Simulation summary

Compound  Symmetry  System  Theory  Remark  Result
2HF-mediated cleavage of the Si–O bond in the SiO_xN_y cluster Si(NH2)2(OH)–OSiH3 in aqueous solution  -  associative mechanism, 3 additional explicit waters, preformed etchant complex at 1 mol/L  ωB97M-V/C-PCM//B3LYP-D4  this method missed its lab check; the change with temperature is unreliable; probably overstates the barrier, as another protonated group would leave first  common logarithm of the transition-state theory (TST) rate per bond per second with 1 molar pre-associated etchant at 80 °C -0.3
cubic W  Pm-3n  A15 crystal, shear plane (001), shear direction [110], cell otherwise free to relax  r²SCAN  the structure may change to another form before the highest stress; past the first instability in r2SCAN  length of the most stretched W–W bond at 45.5% shear strain 3.410 Å
the reaction MoOF4(g) + 5/3 CH3CH(CH3)OH(g) → Mo(s) + 3/2 CH3C(CH3)O(g) + 1/2 CO2(g) + 1/6 H2O(g) + 4 HF(g)  -  -  CCSD(T) with measured sublimation enthalpies  -  ΔH_r at 298 K 0.96 eV
amorphous indium gallium zinc oxide with an atomic ratio of In:Ga:Zn = 2:3:1  -  Ga atom (bonded to 4 O; 2.91 Å from the defect) at an O vacancy holding one H (charge -1; as H on metal; the missing O was bonded to 1 In and 2 Ga; nearest metals Ga at 1.7 Å, In at 1.8 Å, Ga at 2.1 Å, Ga at 3.0 Å and Ga at 3.5 Å)  LAK on r2SCAN geometries  such values missed their lab check; a learned potential made the glass; the structure isn't a minimum in HSE06; metals trap two of the electrons, and in HSE06 such forms are almost never as stable as charge +1; includes a lasting rearrangement of the glass  ⁷¹Ga quadrupolar coupling constant C_Q 19.5 MHz
ferroelectric orthorhombic HfO2  -  La(Hf)-H(i) associate, charge +1, spin 1/2, about C1 symmetry, nucleus: Hf with 7 O at 2.02 to 2.26 Å, 4.02 Å from the atom with the most spin  r2SCAN on HSE06 geometries  a lower, rearranged state exists; the electron may be partly the host's own  atomic spin population (Voronoi partitioning) 0.006 electrons
(0001) face of hexagonal-phase La2O3 after hydroxylation, with OH at an areal density of 10.0 nm⁻²  -  surface O atom (bonded to 2 H and 2 La; donating an H bond to O; 0.2 Å above the adsorbate-free surface's top heavy atom) beside reacted B2H6 (rearranged), adsorption density 0.83 nm⁻²  r2SCAN on r2SCAN+rVV10 geometries  one of several forms of this termination; the surface is metastable, as it has a lower form; other products may be lower  Bader charge on O in the ground state -1.37 e
cleavage of Si2H6* into SiH3SiH2* and H* on the (111) face of iridium predosed with 2.5 Me-amd per square nanometre  -  1.61 nm² cell, Me-amd: N,N'-dimethylacetamidinate  harmonic transition-state theory on r2SCAN+rVV10//rev-vdW-DF2  the same calculation in rev-vdW-DF2 missed its lab check on clean surfaces' barriers; it may split as it lands; the saddle is mainly another motion than the bond's breaking; further bonds break past the saddle  log10(k_f/s⁻¹) at 200 °C 9.5; log10(k_f/s⁻¹) at 300 °C 9.8; log10(k_f/s⁻¹) at 400 °C 10.0
Cl-terminated rutile TiO2(110) with terminal and bridging chlorine coverages of 2.6 and 2.6 nm⁻², respectively  -  etch step *TiCl + HF(g) → *TiCl-F + H (on 1 O) (HF splitting its H-F bond), surface unit cell of 1.15 nm²  r2SCAN+rVV10  includes the strain of a crowded layer; other bonds change too; sensitive to the slab's thickness; the product isn't quite the equation's  zero-point energy correction to the reaction energy, from separated reactants to product 0.09 eV
hexagonal TiB2  P6/mmm  Cd impurity, chemical potentials bounded by the elemental phases or spontaneous vacancy formation, competing compounds not considered  PBEsol on r2SCAN geometries  not checked against measurements; may not be converged with the cell's size; this route is in doubt  Ti-rich equilibrium activation enthalpy of interstitial diffusion, with its most stable site as the zero of energy 9.04 eV; B-rich equilibrium activation enthalpy of interstitial diffusion, with its most stable site as the zero of energy 12.02 eV
bare Co(0001)  -  C atom (bonded to O, and to 3 Co of the surface) of intact adsorbed CO, coverage 1.19 per nm²  r2SCAN ΔSCF on r2SCAN+rVV10 geometries  -  BE(C 1s) relative to the Fermi edge with single-line experimental calibration 285.22 eV
anatase TiO2 with 4 Sb for Ti and 1 Ti vacancy in 12 formula units  -  lowest arrangement found, stress-free, space group P1  r2SCAN+rVV10  not checked against measurements  average length of the bonds to titanium 1.937 Å; effective coordination number of Ti 5.5; average length of the bonds to antimony 1.975 Å; effective coordination number of Sb 5.9
amorphous SiO2 with 4.1 OH/nm²  -  band of the Si-O stretch of OH bonded to Si (the lower in wavenumber of 2 such; one mode per cell) at the reacting site after the step O-H* + SiMe3(NMe2) → O-SiMe2(NMe2)* + CH4, 1.5 nm² supercell  GGA-PBEsol  not checked against measurements; one small patch, and a learned potential made the glass; the product may have lower forms  per-cell infrared absorption intensity for light polarized normal to the surface 0.3 km/mol
cubic PtAl2  Fm-3m  V_Pt–C complex  r2SCAN+rVV10 on rescaled r2SCAN geometries  not checked against measurements; the lowest interstitial has a host atom off its site, which may take a high barrier to reach; in the undisturbed crystal it would dissolve less, bind to vacancies more strongly and perhaps move faster  log10 of the vacancy-to-host-atom ratio at which half of the carbon is trapped at 100 °C -30.1; log10 of the vacancy-to-host-atom ratio at which half of the carbon is trapped at 400 °C -16.6; log10 of the vacancy-to-host-atom ratio at which half of the carbon is trapped at 800 °C -10.3
Si-I  -  Sb(Si)-Se(Si) associate, lowest-energy configuration for each charge state  r²SCAN  -  lowest principal value of the force dipole tensor at defect charge q = 0 (positive when it dilates the crystal) 6.6 eV; middle principal value of the elastic dipole tensor P_ij at q = 0 (positive = expands the crystal) 6.6 eV; maximum eigenvalue of the elastic dipole tensor P_ij for q = 0 (positive = expansive) 14.4 eV
gas-phase dissociative ionization e⁻ + GeH3(OSiMe3) → GeH2(OSiMe3)⁺ + H + 2 e⁻  -  -  CCSD(T)//ωB97X-D3(BJ)  not checked against measurements  thermochemical threshold at 0 K 10.58 eV
ZnTe  F-43m  vacancy of Zn next to a vacancy of Zn, in its lowest form at each charge  r²SCAN  the pair may not be bound; not checked against measurements  ΔV_rel (q = -4, E_F = E_V) -26.4 Å³; relaxation volume in charge state -4 with the Fermi level at the conduction band minimum -91.1 Å³; (dE_f/dε_∥)_min over orientations, (001) biaxial strain, tension positive, q = -4, E_F = E_VBM 70 meV/%; biaxial strain coefficient of the defect formation energy ((001) plane, tensile positive), highest value over all orientations, charge state -4, Fermi energy at the valence-band edge 85 meV/%; strain derivative of the defect formation energy for uniaxial stress along [110] (tensile strain positive), charge state -4, E_F at the VBM, minimum over defect orientations 35 meV/%; strain coefficient of the formation energy (tension positive) for uniaxial loading along [110] with free lateral relaxation, most positive over orientations, charge -4, Fermi level at E_V 48 meV/%